Simulation summary

A Ga atom (bonded to 4 O; 3.85 Å from the defect) at interstitial H (charge -1; as H on metal; nearest metals Zn at 1.7 Å, Zn at 1.8 Å, Zn at 2.9 Å, In at 3.0 Å and Ga at 3.6 Å) in InGaZnO4 in a low-density amorphous state at 5.24 g/cm³ was studied in HSE06 on r²SCAN geometries (remark: such values missed their lab check; a learned potential made the glass; usually not the lowest form at this charge; includes a lasting rearrangement of the glass), where its quadrupole coupling C_Q of ⁷¹Ga equals -29.0 MHz.